Compound & Space group & System & Functional & Electron effective mass [m₀] \\
\hline
As$_{3}$CsHgO$_{6}$ & R3 & -1% biaxial strain in the (0001) plane & DFT-PBEsol & 0.94 \\
Cd$_{3}$MnS$_{4}$ & Pmm2 & - & DFT-PBEsol & 0.18 \\
Pb2SnTiO6 & Pmm2 & - & DFT-PBEsol & 0.82 \\
F$_{6}$InScTl$_{2}$ & Fm$\bar{3}$m & - & DFT-PBEsol & 0.53 \\
LuInN2 & P3m1 & - & DFT (LDA) & 0.15 \\
O$_{5}$SbTa & I4mm & - & DFT-PBE & 0.98 \\
ordered In$_{0.75}$Ga$_{0.25}$P & R3m & -2.4% biaxial strain in the (0001) plane & PBEsol+D3(BJ) & 0.09 \\
ordered LaGa$_{0.5}$Al$_{0.5}$O$_{3}$ & C2/m & - & SCAN & 0.67 \\